First-principles data

We ran PBE+D3(BJ) on a neutral S-on-Se antisite (site 2 of 7) in ordered W0.5Mo0.5S0.25Se1.75 (space group P3m1) (36-atom supercell, elemental reference states) and found that its formation energy E_f is -0.5 eV. We ran rSCAN on a neutral Nb-on-W antisite (site 1 of 2) in ordered Ta0.5Nb0.5WSe4 (space group Pmm2) (24-atom supercell, elemental reference states) (remark: doubtful: it includes the strain energy of another functional's geometry) and found that its formation energy E_f is -1.0 eV.